{"compound": "Na+Ga co-substituted ZnO in the zinc blende structure (cation site fractions: Na 16.7%, Ga 16.7%)", "system": "0 GPa, Zn₃₂Na₈Ga₈O₄₈ quasirandom supercell, single configuration", "method": "DFT (PBEsol)", "remark": "not checked against measurements", "total energy relative to the wurtzite structure [meV per formula unit]": 0.8}